We ran ωB97M-V//r2SCAN+rVV10 on the reaction Hf(NMe2)* + F* + HNMe2(g) → Hf(NMe2)2* + HF(g) at the added Hf atom (originally bonded to 6 F) on HfF4 (100) with one HfF4 unit added (1.52 nm² supercell) (remark: not checked against measurements) and found that its reaction energy of the ligand's uptake is 1.07 eV. When the reaction Mn(N2H4)* + N2H4(g) → Mn(N2H4)2* at a top Mn atom (originally bonded to 5 Cl) on MnCl2(10-14) (1.58 nm² cell) is calculated with rev-vdW-DF2//r2SCAN+rVV10 (remark: not checked against measurements), the reaction energy of the ligand's uptake is -1.41 eV. We ran rev-vdW-DF2//r2SCAN+rVV10 on the reaction Hf(acnac)2* + F* + Hacnac(g) → Hf(acnac)3* + HF(g) (acnac = 4-iminopent-2-en-2-olate) at a top Hf atom (originally bonded to 6 F; already out on the surface, 6.3 Å from its lattice site) on m-HfO2(-111) fluorinated to 18.3 F per nm² (for a reconstructed variant of the surface, lateral cell area 1.31 nm²) (remark: not checked against measurements; crowded by its periodic images; includes a rearrangement of the surface; the surface has many rebuilt forms, and lower ones may exist; the surface is metastable, as it has a lower form) and found that its reaction energy of the ligand's uptake is 0.59 eV. We ran r2SCAN+rVV10 on the reaction Al(CF3COO)2* + F* + CF3COOH(g) → Al(CF3COO)3* + HF(g) at a top Al atom (originally bonded to 5 F) on (01-12) surface of α-AlF3 at its pentacoordinate site (1.92 nm² supercell) (remark: not checked against measurements; a state may be metastable) and found that its reaction energy of the ligand's uptake is 0.94 eV. When the reaction Sn* + F* + Hdmae(g) → Sn(dmae)* + HF(g) (dmae = 2-dimethylaminoethoxide) at a top Sn atom (originally bonded to 5 O and 1 F) on fluorine-terminated rutile SnO2(110) at 9.3 F nm⁻² (1.29 nm² supercell) is calculated with rev-vdW-DF2//r2SCAN+rVV10 (remark: not checked against measurements; a ligand is more a radical than an anion; a state may be metastable; its electronic state is in doubt; sensitive to the slab's thickness), the reaction energy of the ligand's uptake is -1.04 eV. We ran HSE06-D3(BJ)//r2SCAN+rVV10 on the reaction Ti(Me2amd)2* + F* + H(Me2amd)(g) → Ti(Me2amd)3* + HF(g) (Me2amd = N,N'-dimethylacetamidinate) at a top Ti atom (originally bonded to 4 O and 2 F) on fluorinated anatase TiO2(101) surface bearing 10.3 F per nm² (1.16 nm² supercell) (remark: not checked against measurements; a state may be metastable; crowded by its periodic images) and found that its reaction energy of the ligand's uptake is 1.21 eV. When the reaction YCl3* + CH3CN(g) → YCl3(CH3CN)* at a top Y atom (originally bonded to 5 O) on bare bixbyite Y2O3(111) surface (1.94 nm² supercell) is calculated with rev-vdW-DF2//r2SCAN+rVV10 (remark: not checked against measurements; a state may be metastable), the reaction energy of the ligand's uptake is -0.08 eV. When the reaction ZrBr3* + F* + SiBr4(g) → ZrBr4* + SiFBr3(g) at a top Zr atom (originally bonded to 6 F) on β-ZrF4(-111) (1.80 nm² cell) is calculated with RPBE//r2SCAN+rVV10 (remark: not checked against measurements; a state may be metastable), the reaction energy of the ligand's uptake is 0.96 eV. We ran HSE06-D3(BJ)//r2SCAN+rVV10 on the reaction Al* + F* + HCOOH(g) → Al(HCOO)* + HF(g) at a top Al atom (originally bonded to 3 F and 3 O) on fluorinated α-Al2O3(0001), θ(F) = 10.2 nm⁻² (for a reconstructed variant of the surface, lateral cell area 1.37 nm²) (remark: not checked against measurements; the surface has many rebuilt forms, and lower ones may exist) and found that its reaction energy of the ligand's uptake is -1.21 eV. When the reaction Pb* + F* + HCOOH(g) → Pb(HCOO)* + HF(g) at a top Pb atom (originally bonded to 7 F) on β-PbF2(111) (1.35 nm² cell) is calculated with ωB97M-V//r2SCAN+rVV10 (remark: not checked against measurements; may include a rearrangement of the surface), the reaction energy of the ligand's uptake is -0.07 eV. We ran RPBE//r2SCAN+rVV10 on the reaction Ga(NH2)* + F* + NH3(g) → Ga(NH2)2* + HF(g) at a top Ga atom (originally bonded to 5 F) on 5-coordinated surface site of GaF3 (01-12) (2.01 nm² supercell) (remark: not checked against measurements; a state may be metastable) and found that its reaction energy of the ligand's uptake is 0.30 eV. When the reaction Ag* + THF(g) → Ag(THF)* at a top Ag atom (originally bonded to 4 Cl) on (100) AgCl surface (1.81 nm² supercell) is calculated with rev-vdW-DF2//r2SCAN+rVV10 (remark: not checked against measurements; the whole slab distorted, so it may not be the real surface), the reaction energy of the ligand's uptake is -0.55 eV. We ran ωB97M-V//r2SCAN+rVV10 on the reaction YCl2* + F* + HCl(g) → YCl3* + HF(g) at the added Y atom (originally bonded to 6 F) on YF3 (010) with one YF3 unit added (1.66 nm² supercell) (remark: not checked against measurements; a state may be metastable) and found that its reaction energy of the ligand's uptake is 0.21 eV. We ran HSE06-D3(BJ)//r2SCAN+rVV10 on the reaction Sc(OiPr)2* + F* + iPrOH(g) → Sc(OiPr)3* + HF(g) at a top Sc atom (originally bonded to 5 F) on 5-coordinated surface site of ScF3 (100) (1.62 nm² supercell) (remark: not checked against measurements; a state may be metastable; includes a rearrangement of the surface) and found that its reaction energy of the ligand's uptake is 0.88 eV.